ωB97X-D3(BJ) run on gas-phase protonolysis of CpTa(CO)4 by HCl, giving TaCl(CO)₄ and CpH finished: Ta–C interatomic distance for the bond that reacts in the first reactant = 2.39 Å, Ta-C Mayer BO (reacting bond, reactant 1) = 1.89, Hirshfeld atomic charge on tantalum in reactant 1 = 0.17 e, H–Cl interatomic distance for the bond undergoing reaction in the second reactant = 1.28 Å, MBO of the reacting H–Cl bond in reactant 2 = 0.99
ωB97X-D3(BJ) run on Ta(CH₃)₃Cl₂ + CH₃SH → Ta(CH₃S)(CH₃)₂Cl₂ + CH₄ protolysis transition state in the gas phase, singlet path finished: Ta-C distance (breaking bond) = 2.34 Å, Mayer bond order (MBO) of the Ta–C bond being broken = 0.73, H-S distance (breaking bond) = 1.54 Å, Mayer bond order (MBO) of the H–S bond being broken = 0.56, incipient Ta–S bond distance = 2.57 Å, Mayer bond order (MBO) of the Ta–S bond being formed = 0.67